[r²SCAN] intermetallic TaMn3Rh4 (P4/mmm): CIE 1976 lightness = 79, CIELAB red-green coordinate a* = 2, yellowness (b*) = 4, CIELAB chroma C* = 5